DFT (r2SCAN) run on tetragonal boron arsenide (P4_2/mnm) finished: formation energy from the elements = 0.03 eV/atom
DFT (r2SCAN) run on cubic cobalt silicide Co3Si (Fm-3m), spin-restricted finished: formation energy from the elements = 0.07 eV/atom
DFT (r2SCAN) run on B31 manganese phosphide finished: formation energy from the elements = -0.56 eV/atom [lab value: formation enthalpy = -27 kcal/mol (298 K)]
r2SCAN+rVV10 run on Cu2GaBTe4 (I-4) finished: formation energy from the elements = -0.09 eV/atom
r2SCAN+rVV10 run on trigonal aluminum hafnium telluride AlHfTe3 (P-3m1), spin-restricted finished: formation energy from the elements = -0.65 eV/atom
r2SCAN+rVV10 run on trigonal calcium lead fluoride Ca2PbF6 (P-3m1) finished: formation energy from the elements = -3.70 eV/atom
DFT (r2SCAN) run on UB6O12 (P21/c) finished: formation energy from the elements = -2.67 eV/atom
DFT (r2SCAN) run on hexagonal Ti4Nb2HgB10O2 (P-6m2) finished: formation energy from the elements = -1.22 eV/atom
r2SCAN+rVV10 run on orthorhombic tantalum molybdenum nitride Ta2MoN5 (Cmcm) finished: formation energy from the elements = -0.92 eV/atom
DFT (r2SCAN) run on orthorhombic calcium iridium silicide CaIr2Si (Cmcm) finished: formation energy from the elements = -0.54 eV/atom
DFT (r2SCAN) run on NaCa3Mn6O16 (Cm) finished: formation energy from the elements = -2.34 eV/atom
DFT (r2SCAN) run on orthorhombic scandium indium oxide Sc2InO (Cmcm) finished: formation energy from the elements = -1.89 eV/atom
DFT (r2SCAN) run on V4CoNi3Cu4 (P4mm) finished: formation energy from the elements = -0.09 eV/atom
DFT (r2SCAN) run on hexagonal hafnium mercury nitride Hf5Hg3N3 (P6_3mc) finished: formation energy from the elements = -1.09 eV/atom
r2SCAN+rVV10 run on SbOF3 (P21/m) finished: formation energy from the elements = -2.17 eV/atom
r2SCAN+rVV10 run on rhombohedral Sr-Au compound Sr2Au3 (R-3m) finished: formation energy from the elements = -0.68 eV/atom